Computed values

When n-type conduction in scandium oxide chloride (space group Pmmn, No. 59) is calculated with r²SCAN with spin–orbit coupling, the thermopower S with 1e+18 carriers/cm³ at 900 K is -813 μV/K, the thermopower S with 1e+19 carriers/cm³ at 900 K is -615 μV/K, the thermopower S with 1e+20 carriers/cm³ at 900 K is -417 μV/K and the thermopower S with 1e+21 carriers/cm³ at 900 K is -227 μV/K.